Simulation summary

DFT-r2SCAN predicts that Al$_4$Mn$_3$WSi$_4$ (space group P4/mmm, no. 123) has a bulk modulus B of 167 GPa.
r²SCAN+rVV10 predicts that a (221) slab of GaSe (space group Pa-3, no. 205) has a surface formation energy of 0.30 J/m².